Simulation summary

NbLuSe₆, isolated sheet / DFT (PBEsol) / E_form -0.9 eV/atom
Co2Pd [Cmcm], spins ferromagnetic / DFT (PBE) / E_form 0.1 eV/atom
SrPbRu2O6 [I-42m] / r2SCAN meta-GGA (remark: doubtful: it includes the strain energy of another functional's geometry) / E_form -1.6 eV/atom
ZnAgLa₂Sb₄ [P4̄m2] / PET-OMAD-S (machine-learned potential) / E_form -0.7 eV/atom
TaBiBa₂O₆ [Amm2] / DFT (PBE) / E_form -2.4 eV/atom
ordered Sc₂Se₁.₅Te₁.₅ [C2/m] / DFT-LDA / E_form -1.5 eV/atom
Zr6BSnSi [P-62c] / PET-OMat-S (machine-learned potential) / E_form -0.5 eV/atom
Pd₇Gd₃P₄ [C2/m] / PBE+U / E_form -1.0 eV/atom
Sn₂PdAg₅ [Pmm2] / r2SCAN meta-GGA / E_form -0.1 eV/atom
CrLiTe₂ [P3̄m1] / AM05 (remark: doubtful: it includes the strain energy of another functional's geometry) / E_form -0.4 eV/atom
HfLa₂PbO₆ [P2₁/c] / r2SCAN meta-GGA (remark: doubtful: it includes the strain energy of another functional's geometry) / E_form -3.3 eV/atom
MgGaInO₄ [R3m] / WC (remark: doubtful: it includes the strain energy of another functional's geometry) / E_form -2.1 eV/atom
lanthanum scandate [P3̄m1] / DFT (PBEsol) / E_form -3.4 eV/atom
ordered Ba₀.₅Ca₀.₅HfO₃ [P4/mmm] / DFT (PBEsol) / E_form -3.4 eV/atom
HfNbMo2C2 [P3m1] / WC / E_form -0.4 eV/atom
Mo₂AlAgO₈ [P2] / r2SCAN meta-GGA (remark: doubtful: it includes the strain energy of another functional's geometry) / E_form -2.1 eV/atom
wolframite-type scandium tantalate / RPBE (remark: doubtful: it includes the strain energy of another functional's geometry) / E_form -3.2 eV/atom
rock-salt YN [Fm-3m] / r2SCAN meta-GGA / E_form -2.0 eV/atom [measured: formation enthalpy = -299.2 kJ/mol (cubic, 298 K)]
Al₈Ir₃Ti [Cmmm] / MACE-MPA-0 (machine-learned potential) / E_form -0.5 eV/atom
Sn₂LaNaO₆ [P4/mmm] / LAK / E_form -2.4 eV/atom
InGa4P3Sb2 [Cm] / SevenNet-0 (machine-learned potential) / E_form -0.2 eV/atom
SnLaLiP₂ [Pmmm] / WC (remark: doubtful: it includes the strain energy of another functional's geometry) / E_form -0.8 eV/atom
HfSiC₂ [P3m1] / DFT (PBE) (remark: doubtful: it includes the strain energy of another functional's geometry) / E_form -0.1 eV/atom
NaAuCl2 [P4/mmm] / SevenNet-0 (machine-learned potential) / E_form -0.9 eV/atom
ordered InP₀.₅Sb₀.₅ [Pmm2] / DFT-LDA (remark: doubtful: it includes the strain energy of another functional's geometry) / E_form -0.1 eV/atom
Cd4SeTe3 [C2/m] / DFT-LDA / E_form -0.3 eV/atom
La3Sc2N5 [C2/m] / MACE-MPA-0+D3(BJ) (machine-learned potential) / E_form -1.6 eV/atom
ordered HgSe₀.₄Te₀.₆ [R3m] / DFT (PBEsol) / E_form -0.2 eV/atom
Ge₃SnTi₂O₉ [P4/mmm] / optB88-vdW (remark: doubtful: it includes the strain energy of another functional's geometry) / E_form -1.9 eV/atom
ordered Si₀.₅Sn₀.₅ [P6₃mc] / rSCAN (remark: doubtful: it includes the strain energy of another functional's geometry) / E_form 0.2 eV/atom
GeSn5N8 [I-4] / r2SCAN meta-GGA / E_form 0.2 eV/atom
Ti₄C₂Ge [R3m] / r2SCAN+rVV10 (remark: doubtful: it includes the strain energy of another functional's geometry) / E_form -0.4 eV/atom